Simulation summary

With HSE06, we obtain for Ni12Zn6GdNaO32 [Cm] an E_f of -1.06 eV/atom.
Calculations on Y2Te3 [R-3m] with r2SCAN yield a modulus of rigidity (G) of 12 GPa and an elastic modulus of 29 GPa.
Calculations on Sn2Fe6N [I4/mmm] with r2SCAN yield a crystal density of 8.43 g cm⁻³, a cohesion energy of 4.27 eV/atom and an electronic density of states at the Fermi level N(EF) of 0.505 per eV per atom.
Calculations on CsSeS3 [P1] with r2SCAN+rVV10 yield a flatness of the equilibrium crystal habit of 1.11.
With r2SCAN+rVV10, we obtain for Bi5Sc9O5 [P-1] a volume per atom of 19.4 Å^3/atom.
With HSE06, we obtain for Ba3Sn2O7 [I4/mmm] a theoretical direct band gap of 3.95 eV, a theoretical SOC-corrected band gap of 3.61 eV, a crystal density of 6.86 g cm⁻³ and an energy relative to the most stable decomposition products of -1 meV per atom.
Calculations on zircon-type HfSiO4 with HSE06 yield a theoretical direct band gap of 7.63 eV.
With r2SCAN, we obtain for UPbO4 [Pbcm] a crystal density of 9.20 g cm⁻³, an energy relative to the most stable decomposition products of -56 meV per atom and a cohesion energy of 5.95 eV/atom.